rhombohedral Rb2(SeH)I (space group R3m, rhombohedral) was studied in r2SCAN+rVV10, where its pressure coefficient of the mean refractive index equals 42.09 10⁻³ per GPa, its maximum stress-optic coefficient equals 22.83 per TPa, its maximum acousto-optic figure of merit M_2 for longitudinal waves equals 49.20 10⁻¹⁵ s³/kg and its maximum Brillouin figure of merit n⁷p²/(ρv) equals 288.5 10⁻⁹ m² s/kg.

orthorhombic Rb3As9P2 (space group Pbcn, orthorhombic) was studied in r2SCAN+rVV10, where its pressure coefficient of the mean refractive index equals 131.55 10⁻³ per GPa, its maximum acousto-optic figure of merit M_2 for longitudinal waves equals 430.90 10⁻¹⁵ s³/kg and its maximum Brillouin figure of merit n⁷p²/(ρv) equals 4212.6 10⁻⁹ m² s/kg.

Within r2SCAN, Na3Al2V3O12 (space group Ia-3d) is found to have a pressure coefficient of the mean refractive index of 2.72 10⁻³ per GPa, a maximum stress-optic coefficient of 3.40 per TPa, a maximum acousto-optic figure of merit M_2 for longitudinal waves of 0.60 10⁻¹⁵ s³/kg and a maximum Brillouin figure of merit n⁷p²/(ρv) of 62.2 10⁻⁹ m² s/kg.

CaLu2O4 (space group Fd-3m) was studied in r2SCAN, where its pressure coefficient of the mean refractive index equals 1.67 10⁻³ per GPa, its maximum stress-optic coefficient equals 2.55 per TPa, its maximum acousto-optic figure of merit M_2 for longitudinal waves equals 0.48 10⁻¹⁵ s³/kg and its maximum Brillouin figure of merit n⁷p²/(ρv) equals 26.6 10⁻⁹ m² s/kg.